PET-OMat-S (machine-learned potential) run on LuYO3 [P3m1], -1% uniaxial deformation along [11-20] finished: ΔE vs. the undeformed cell = 0.169 meV atom⁻¹, applied uniaxial stress (σ > 0 for tension) = -0.363 GPa
DFT-PBE run on NbVO5 [Cm], at 12 GPa finished: electron effective mass = 1.18 m_0
DFT-PBEsol run on β-MgPd3 (remark: doubtful) finished: mean Fermi speed = 3.575 10⁵ m/s
DFT-HSE06 run on CuAu-I-type Ga2SbAs, (001) biaxial strain, ε = -0.5% finished: calculated minimum direct band gap = 0.405 eV; vs experiment: unstrained GaAs0.5Sb0.5 (alloy, F-43m): band gap = 0.81 eV